Al substituting for Sc at the coincidence interface of Al3Sc(111) with N-terminated TiN(111), most stable site, one antisite atom per 0.87 nm², matched at 1:4 surface cells, rotated by 0°, TiN strained by -3.4% and -3.4% / DFT-r2SCAN (remark: an idealized interface, with no sites tried inside the TiN) / minimum Al-N distance from the antisite atom 1.96 Å / q_Bader(Al antisite) 1.77 e / m_Al,antisite (Hirshfeld) 0.00 μ_B / V_Voronoi of the Al antisite atom 12.1 Å^3